Simulation summary

Formula & Symmetry & System & Theory & Remark & Result & experiment \\
\hline
Al4N3P & P-43m & +1.5% biaxial strain in the (001) plane & PET-MAD-S 1.6 (machine-learned potential) & - & mean lattice thermal conductivity at 300 K 82.21 W/(m K); lattice thermal conductivity across the c axis at 300 K 83.05 W/(m K); lattice thermal conductivity along the c axis at 300 K 80.51 W/(m K); mean lattice thermal conductivity at 300 K with a single isotope of each element 82.23 W/(m K) & - \\
Ti4IrRh3Sb4 & P-43m & - & DFT (LDA) & doubtful: it includes the strain energy of another functional's geometry & energy of mixing from TiRhSb and TiIrSb in the F-43m structure -1.592 meV/atom & - \\
ZnMgCa2Cs4As4 & I-42m & - & HISS & doubtful & hole mass (harmonic mean over directions) 2.124 m_e & - \\
Al2S3 (aluminium sulphide) & Cc & - & vdW-DF-cx & - & calculated band gap 2.61 eV & Al2S3 (α, P61): band gap 4.1 eV (300 K) \\
Y3RuZn2 & P4/mmm & - & DFT-HSE06 & - & lowest optical phonon at the zone centre (negative if imaginary) 77.82 cm⁻¹ & - \\
Cs3BS2O & Pm & - & r2SCAN+D3(BJ) & - & formation energy -1.53 eV per atom & - \\
Ga2ZnMgSr & I-4m2 & +0.75% biaxial strain in the (110) plane & DFT-r2SCAN & without LO-TO splitting & highest zone-center phonon frequency 244 cm⁻¹ & - \\
ZrMo2CN2 & P3m1 & - & PET-MAD-S 1.6 (machine-learned potential) & - & lowest optical phonon at the zone centre (negative if imaginary) 88.51 cm⁻¹ & - \\